DFT results

low-density amorphous InGaZnO4 (5.53 g/cm³), In atom (with a share of the trapped electrons; neighbours O at 2.09, 2.15, 2.22 and 2.28 Å; nearest metal In at 2.68 Å; 4.54 Å from the defect) at an O vacancy holding one H (charge -1; as H on metal; the missing O was bonded to 1 In, 1 Ga and 1 Zn; nearest metals Ga at 1.8 Å, Zn at 1.9 Å, In at 2.6 Å, Ga at 2.8 Å and Ga at 3.4 Å) | r2SCAN meta-GGA (remark: such values missed their lab check, which had only other elements; a learned potential made the glass; metals trap two of the electrons, and in HSE06 such forms are almost never as stable as charge +1) | C_Q(¹¹⁵In) -237 MHz | EFG asymmetry parameter η 0.59